amorphous In-Zn oxide (In:Zn = 2:1), In atom (bonded to 6 O; to 5 O without the defect; 2.68 Å from the defect) at interstitial H (charge -1; as a hydroxyl; nearest metals In at 2.6 Å, Zn at 2.7 Å, In at 2.7 Å, In at 2.7 Å and Zn at 2.8 Å) | LAK on r2SCAN geometries (remark: such values missed their lab check, which had only other elements; a learned potential made the glass; it may ionize in a larger cell; metals trap two of the electrons, and in HSE06 such forms are almost never as stable as charge +1) | ¹¹⁵In quadrupolar coupling constant C_Q: 158 MHz
amorphous multicomponent oxide with In, Ga and Zn cations in a mole ratio of 3:1:2, In atom (bonded to 6 O; 3.16 Å from the defect) at interstitial H (charge -1; as a hydroxyl; nearest metals Ga at 2.3 Å, In at 2.7 Å, In at 2.7 Å, Zn at 3.1 Å and In at 3.2 Å) | LAK on r2SCAN geometries (remark: such values missed their lab check, which had only other elements; a learned potential made the glass; metals trap two of the electrons, and in HSE06 such forms are almost never as stable as charge +1; includes a lasting rearrangement of the glass) | ¹¹⁵In quadrupolar coupling constant C_Q: -171 MHz